Q: What does r2SCAN give for a Ga atom (with a share of the trapped electrons; neighbours O at 1.92, 1.94 and 1.94 Å; nearest metal Zn at 2.48 Å; 3.1 Å from the defect) at interstitial H (charge -1; as a hydroxyl; nearest metals Ga at 2.4 Å, Ga at 2.5 Å, Zn at 2.8 Å, Ga at 2.9 Å and Ga at 3.1 Å) in InGaZnO4 in the amorphous phase (remark: not checked against measurements; a learned potential made the glass; metals trap two of the electrons, and in HSE06 such forms are almost never as stable as charge +1; without the cell's charged background, about 0.2 eV higher per unit of positive charge; with the core hole its sign may differ)?
A: The initial-state Ga 1s core-level shift (CLS) from the mean Ga binding energy in the defect-free film is -0.12 eV and the initial-state gallium 1s core-electron binding energy minus that of the same atom without the defect is -0.06 eV.

Q: What does r²SCAN+rVV10 give for an M-phase (P21/c) ZrO2 (011) film with 8 layers of metal ions and vacuum on both sides (4 H2O(ads) per side per cell, cell area 38 Å²) (remark: not checked against measurements)?
A: The energy with respect to the bulk monoclinic (P21/c) phase and isolated H2O at 0 K is -155.5 meV per cation.

Q: What does r²SCAN+rVV10 give for the etch step (*Si)2(*SiF)SiF + ClF(g) → (*Si)(*SiF)SiF2 + *SiCl (ClF breaking the Si-Si back bond) on Si(100)-(2×1), with one F on each dimer atom (1.18 nm² cell) (remark: its k-points omit Γ, so the gap may be too wide)?
A: The E_HOMO − E_vac of the slab before reaction is -6.77 eV and the position of the slab's lowest empty level prior to reaction, with the vacuum level set to zero is -5.34 eV.

Task: estimate the r²SCAN+rVV10 result for the reaction NH2* + BuSH → SBu* + NH3 (BuSH = butanethiol) on α-cristobalite SiO2(101) with 4.9 NH2 per nm² (1.63 nm² cell) (remark: the slab has a lower form; the surface is metastable, as it has a lower form).
Answer: product-state length of the newly formed Si–S bond 2.13 angstrom

Q: What does PBE0-D3(BJ)//ωB97X-D3(BJ) give for an intermediate of the gas-phase ligand exchange TiF4 + AlH3 → TiHF3 + AlH2F (singlet, with both the old and the new bonds) (remark: not checked against measurements)?
A: The enthalpy minus the summed enthalpies of the isolated reactants, all at 298 K is -87.5 kJ mol⁻¹.

Q: What does harmonic transition-state theory on RPBE//rev-vdW-DF2 give for *CH3C(O)CHCHC(CC)CC → *CH2C(O)CHCHC(CC)CC + *H over Ru(10-11) (remark: the barrier may be far too high, as the path may not begin at the reactant's lowest pose)?
A: The log10 k_fwd (s⁻¹) at 200 °C is 4.5, the log10 k_fwd (s⁻¹) at 300 °C is 5.9, the log10 k_fwd (s⁻¹) at 400 °C is 7.0 and the log10(k_rev/s⁻¹) at 300 °C, per site at unit coverages is 3.4.

Task: estimate the harmonic transition-state theory on RPBE//rev-vdW-DF2 result for the reaction ScI3* + H* → ScI2* + HI* on Sc/Si-terminated ScSi(010) (axes c < a < b) (remark: close to its periodic image, so may depend on the cell's size; no saddle, and the path may rise further).
Answer: log10 of the forward rate coefficient in s⁻¹ per surface site at 200 °C, for unit coverages of the reactants -15.6, log10 of the forward rate coefficient in s⁻¹ per surface site at 300 °C, for unit coverages of the reactants -10.5, log10 of the forward rate coefficient in s⁻¹ per surface site at 400 °C, for unit coverages of the reactants -6.9 and log10(k_rev/s⁻¹) at 300 °C, per site at unit coverages 12.3

Q: What does r2SCAN give for cleavage fracture on (11-20) planes in hexagonal trisilicon tetranitride (Si3N4) in P6_3/m, No. 176 (structure type: β-Si3N4, cut: atoms of one plane split between the two sides, termination: N on both) (remark: this cut was chosen for its relaxed work, and a flat one may break fewer bonds; on a k-mesh that may miss the band edges)?
A: The calculated bandgap at a rigid opening displacement of 1.4 Å is 0.14 eV, the calculated bandgap at a rigid opening displacement of 1.9 Å is 0.04 eV, the calculated bandgap at a rigid opening displacement of 2.6 Å is 0.00 eV and the calculated bandgap at a rigid opening displacement of 3.6 Å is 0.00 eV.

Task: estimate the optB88-vdW//rev-vdW-DF2 result for AlH(CH3)F(ads) → AlH(CH3)(ads) + F(ads) on RhAl(110) with mixed Al/Rh termination (remark: the same calculation in rev-vdW-DF2 missed its lab check; the saddle has no imaginary mode on a rigid slab).
Answer: Ea from the adsorbed reactant 1.01 eV and transition-state energy referenced to the vapor-phase reactant -1.65 eV

Task: estimate the r2SCAN result for an In atom (bonded to 5 O; to 6 O without the defect; 2.21 Å from the defect) at an O vacancy (charge +2; the missing O was bonded to 2 In and 1 Ga; nearest metals In at 2.0 Å, In at 2.2 Å, Ga at 2.3 Å, In at 3.6 Å and Zn at 3.8 Å) in amorphous 10:1:1 indium-gallium-zinc oxide (remark: such values missed their lab check, which had only other elements; a learned potential made the glass; includes a lasting rearrangement of the glass).
Answer: ¹¹⁵In NQCC (C_Q) 235 MHz and electric field gradient asymmetry parameter 0.64

Q: What does r²SCAN+rVV10 give for zinc blende GaN with Sc on 50% of the cation sites (stress-free, one quasi-random Ga24Sc24N48 cell)?
A: The average effective coordination number of Ga is 4.0, the mean bond distance of Ga to its bonded neighbours is 1.972 angstrom, the average effective coordination number of Sc is 4.0, the mean bond distance of Sc to its bonded neighbours is 2.081 angstrom, the average effective coordination number of N is 3.9 and the mean bond distance of N to its bonded neighbours is 2.019 angstrom.

Q: What does LDA give for tetragonal HfO2:Si,Ce (P42/nmc, 6.25% Si and 6.25% Ce relative to all cations) (zero stress, one Hf28Si2Ce2O64 special quasirandom structure (SQS)) (remark: not checked against measurements; the tetragonal cell is distorted, and is tetragonal only on average; the cell is held, and may deform if free)?
A: The tr(ε∞)/3 is 5.23.

Q: What does transition-state theory with Eckart tunneling on ωB97M-V//ωB97X-D3(BJ) give for the bimolecular gas-phase exchange TiBr4 + SiH2I2 → TiBr3I + SiH2BrI (remark: not checked against measurements)?
A: The log10 of the fraction of collisions leading to reaction at 100 °C (high-pressure limit) is -20.4, the log10 of the fraction of collisions leading to reaction at 200 °C (high-pressure limit) is -17.2, the log10 of the fraction of collisions leading to reaction at 300 °C (high-pressure limit) is -15.2 and the log10 of the fraction of collisions leading to reaction at 400 °C (high-pressure limit) is -13.7.

Task: estimate the scalar-relativistic r²SCAN result for an isolated pair of neutral Cl and Nb atoms (lowest electronic state found).
Answer: energy of the second-lowest electron configuration found relative to the lowest at r = 1.4 Å 0.43 eV, energy of the second-lowest electron configuration found relative to the lowest at r = 1.5 Å 0.30 eV, energy of the second-lowest electron configuration found relative to the lowest at r = 1.6 Å 0.09 eV, energy of the second-lowest electron configuration found relative to the lowest at r = 1.8 Å 0.41 eV and energy of the second-lowest electron configuration found relative to the lowest at r = 2 Å 0.46 eV

Task: estimate the HSE06 result for substitutional Ta on the Si site (Ta(Si)) in zincblende Si0.5Ge0.5 (ordered compound, not a random alloy, M_tot(q = +1) = 0 μB, M_tot(q = 0) = 1 μB, q = +1 in a local, not global, energy minimum).
Answer: generalised configuration coordinate offset ΔQ between the +1 and 0 charge states 0.83 amu^½ Å and largest shift in atomic position between the relaxed +1 and 0 charge states 0.03 angstrom

Q: What does B3LYP-D4/C-PCM with no outer waters give for aqueous [MoF(H2O)5]²⁺ (octahedral, quartet)?
A: The maximum harmonic frequency ω_max is 3796 cm⁻¹.

Task: estimate the r²SCAN ΔSCF on HSE06 geometries result for a Si atom (bonded to 2 O at 1.65 to 1.66 Å and 1 C at 1.89 Å; 1.5 Å from the defect's centre; 1.1 Å into the amorphous SiO2 from the interface at the C face (000-1) of 4H-SiC) at an O vacancy (charge 0; 1.7 Å into the amorphous SiO2 from the interface at the C face (000-1) of 4H-SiC) in a stack of SiO2 on the polar planes of SiC (4H polytype) (remark: atoms' shifts narrowly missed their lab check; one small model of the interface; the frozen core made Si's shifts 12% too large in test molecules).
Answer: ΔEB(Si 2p) relative to the same atom in the defect-free system -0.95 eV

Task: estimate the transition-state theory on r²SCAN+rVV10 result for tricarbonyl(cycloheptatriene)molybdenum adsorbed on a full inhibitor layer of butylphosphonic acid (bound by BuPO3H2 + OH* → PC4H10O3* + H2O; 5.4 per nm²) on amorphous Al2O3 surface with an OH density of 7.2 nm⁻² (supercell area of 1.11 nm²) (remark: not checked against measurements; one patch of a glass that a learned potential made; the reference layer relaxed to a lower form; the slab has a lower form; with estimated vibrations).
Answer: Arrhenius activation energy of molecular desorption at 250 °C 0.66 eV, log10 of the frequency factor for molecular desorption in s⁻¹ at 250 °C 17.9, common logarithm of k_des in s⁻¹ for the molecularly adsorbed species leaving intact at 150 °C 10.1, common logarithm of k_des in s⁻¹ for the molecularly adsorbed species leaving intact at 250 °C 11.6 and common logarithm of k_des in s⁻¹ for the molecularly adsorbed species leaving intact at 350 °C 12.6

Task: estimate the harmonic transition-state theory on rev-vdW-DF2 result for the ALD surface step Si2H6* + Cl* → SiH3SiH2* + HCl* on Rh(111) with 4.0 nm⁻² of preadsorbed Cl (A = 1.01 nm²) (remark: this method missed its lab check on clean surfaces' barriers; an adsorbed state may be short-lived; a bond is so stretched that an adsorbate may be little more than its pieces; the path may rise further; only an estimate, as no saddle converged; further bonds break past the saddle).
Answer: log10(k_rev/s⁻¹) at 300 °C, per site at unit coverages -6.3

Q: What does HSE06 on r²SCAN geometries give for hexagonal ZnO (P63mc) with F substituting for 6.25% of the O atoms (2.6×10²¹ cm⁻³) (periodic dopants in the neutral charge state, lattice vectors of the r2SCAN-relaxed undoped host, spin-orbit effects omitted) (remark: not checked against measurements)?
A: The height of the Fermi level above the conduction band bottom in the undoped crystal with the same free-electron density and a uniform neutralising background is 1.854 eV.

Task: estimate the r²SCAN-D4//ωB97X-D3(BJ) result for the gas-phase ion-pair formation e⁻ + GeMeI → GeMe⁺ + I⁻ + e⁻ (remark: not checked against measurements).
Answer: Eth (thermochemical, 0 K) 7.06 eV

Q: What does ωB97M-V without VV10//ωB97X-D3(BJ) give for gaseous CoF(CO)3 (name: tricarbonylfluorocobalt) (remark: a ground state's spin is unsure)?
A: The permanent electric dipole moment is 3.98 D.

Q: What does PBEsol give for P migration by the interstitial mechanism in zinc-blende AlAs in F-43m (path: the lowest for long-range travel, charge +1) (remark: a rival form or path lies close; not checked against measurements)?
A: The minimum eigenvalue of ΔPij = Pij(saddle) − ⟨Pij(ground state)⟩, averaged over orientations, P being the elastic dipole tensor (positive for expansion) is -3.8 eV, the middle eigenvalue of ΔP = P_saddle − ⟨P_ground state⟩, with ⟨ ⟩ the average over orientations (positive for lattice expansion) is -2.9 eV and the highest principal value of the activation elastic dipole tensor (saddle point minus orientation-averaged ground state, positive for expansion) is 7.1 eV.

Q: What does r²SCAN (VASP) give for substitutional Ga on the Ge site at the (111) extrinsic stacking fault in cubic germanium (Ge) in Fd-3m, No. 227 (q = 0, with its own carrier (heavy-doping limit), referenced to the same site in the bulk) (remark: not checked against measurements)?
A: The relative energy of the site with local cubic stacking at a distance of 1.2 Å from the middle of the fault is -0.012 eV, the E_seg (hexagonal stacking, 2.0 Å from the fault midplane) is -0.014 eV, the E_seg (hexagonal stacking, 4.5 Å from the fault midplane) is -0.008 eV, the relative energy of the site with local cubic stacking at a distance of 5.3 Å from the middle of the fault is -0.003 eV and the relative energy of the site with local cubic stacking at a distance of 8.6 Å from the middle of the fault is -0.003 eV.

Q: What does ωB97M-V//ωB97X-D3(BJ) give for the gas-phase ion-pair formation e⁻ + HfCl2(OiPr) → HfCl(OiPr)⁺ + Cl⁻ + e⁻ (remark: not checked against measurements)?
A: The Eth (thermochemical, 0 K) is 8.27 eV.

Q: What does DD-RSH-CAM give for substitutional Mg on the Al site (Mg(Al)) in monoclinic Al7BN8 in Cm, No. 8 (ordered-alloy cell, site 4b, N coordination number 4, mean interatomic distance to these N atoms 1.90 Å) (remark: a lower state may be missing; this method missed its lab check)?
A: The lowest thermodynamically stable charge state is -1 e.

Task: estimate the r²SCAN with half a core hole result for an O atom (neighbours Zn at 1.88 Å (which has 4 O), Zn at 2.02 Å (4 O), In at 2.06 Å (5 O), Zn at 2.25 Å (5 O)) in amorphous In-Zn oxide (In:Zn = 1:1) (defect-free, quenched sample 4, 1 eV broadening, energy scale calibrated to ZnO's measured peak) (remark: not checked against measurements; a learned potential made the glass).
Answer: O K-edge XANES peak height (absolute cross section, peak 1 of 3) 0.96 Mb, O K-edge XANES peak height (absolute cross section, 2nd of 3 peaks) 1.04 Mb and oxygen K-edge X-ray absorption cross section at peak 3 of 3 0.47 Mb

Q: What does ωB97X-D3(BJ) give for an intermediate of the gas-phase ligand exchange Mo(CH2CHCH2)Cp(CO)2 + BH3 → MoHCp(CO)2 + BH2CH2CHCH2 (in the singlet state, with the new bonds and those yet to be cleaved)?
A: The Mo–C distance (bond broken in the reaction) is 2.29 angstrom, the Mayer bond order of the Mo–C bond broken in the reaction is 1.28, the B–H distance (bond broken in the reaction) is 1.37 angstrom, the Mayer bond order of the B–H bond broken in the reaction is 0.41, the distance between the Mo and H atoms that become bonded in the reaction is 1.81 angstrom and the Mayer bond order (MBO) of the Mo–H bond created during the reaction is 0.49.

Q: What does scalar-relativistic LDA give for a single gas-phase pair of neutral Fe and Os atoms (lowest-energy state found, zero impact parameter, as a function of c.m. collision energy) (remark: not checked against measurements; lacks spin-orbit coupling, which matters here)?
A: The minimum approach distance at an energy of 1 eV is 1.539 angstrom, the minimum approach distance at an energy of 3 eV is 1.493 angstrom, the minimum approach distance at an energy of 10 eV is 1.391 angstrom, the minimum approach distance at an energy of 30 eV is 1.245 angstrom and the minimum approach distance at an energy of 100 eV is 1.045 angstrom.

Q: What does r2SCAN give for Ge on Sn's site in rutile SnO2 in P42/mnm?
A: The r_min(Ge–O), charge state q = +1 is 1.87 angstrom and the displacement of Ge from the lattice site in charge state +1 is 0.11 angstrom.

Task: estimate the rev-vdW-DF2//r²SCAN+rVV10 result for the reaction MoOF4 → MoOF3* + F* at a full inhibitor layer of butanethiol (bound by BuSH → C4H9S* + ½ H2; 5.9 per nm²) on pristine Mo(110) (supercell area of 1.54 nm²) (remark: not checked against measurements; from a constrained structure, not a true saddle; its electronic state is in doubt; the inhibitors move aside, over an unknown barrier; the top may be a constrained point on the way into the layer).
Answer: apparent activation energy relative to the separated reactants 0.76 eV

Q: What does harmonic transition-state theory on rev-vdW-DF2 give for O elimination from cyclo[C(CH2CH3)(O)CHCHCHCH]* to give (EtCp)* + O* on Ni(111) (remark: this method missed its lab check on barriers)?
A: The log10 k_fwd (s⁻¹) at 200 °C is 9.9, the log10 k_fwd (s⁻¹) at 300 °C is 10.5, the log10 k_fwd (s⁻¹) at 400 °C is 11.0 and the log10(k_rev/s⁻¹) at 300 °C, per site at unit coverages is 0.8.